Calculated properties

compound  space group  system  method  remark  result
Ni$_2$Ge  P6$_3$/mmc  -  MS-PBEl  -  density of states within about 0.4 eV of the Fermi level 0.564 states/eV per atom
MgRh$_2$Pt  P4/mmm  $\mathrm{Pb_{Mg}}$ defect, 1 out of 8  r2SCAN+SOC  -  density of states within about 0.4 eV of the Fermi level 0.824 states/eV per atom
VW$_4$Si$_{10}$  Fmmm  $\mathrm{Vac_{Si}}^{0}$ defect (next to 5 Si, 1 V and 4 W), periodic cell with 45 atoms  HSE06 hybrid DFT  -  density of states within about 0.4 eV of the Fermi level 0.270 states/eV per atom
ZrTi$_7$C$_4$  Pm  $\mathrm{V_{C}}^{0}$ defect (site 3 of 3), periodic cell with 36 atoms  DFT-LDA  -  density of states within about 0.4 eV of the Fermi level 0.749 states/eV per atom
delta-Al$_3$Ni$_2$  -  $\mathrm{Sn_{Al}}$ defect (11-fold site), 1 out of 18  r2SCAN meta-GGA  -  density of states within about 0.4 eV of the Fermi level 0.253 states/eV per atom
MgCu$_5$O$_8$  I-4m2  $\mathrm{Au_{Cu}}$ defect (4-fold site), 1 out of 10  DFT (PBEsol)  not the ground state  density of states within about 0.4 eV of the Fermi level 0.686 states/eV per atom; spin polarisation near the Fermi level 26.78 %; net spin moment of the cell 11.4 μB; largest spin moment on one atom 0.704 μB
Sr$_2$Mg$_4$SnGe$_3$  C222  $\mathrm{Ba_{Sr}}$ defect, 1 out of 6  HSE06 hybrid DFT  doubtful  density of states within about 0.4 eV of the Fermi level 0.148 states/eV per atom
TaNb3Mn2Ru6  I4mm  -  MS-PBEl  -  density of states within about 0.4 eV of the Fermi level 0.586 states/eV per atom; spin polarisation near the Fermi level 10.54 %; largest spin moment on one atom 3.831 μB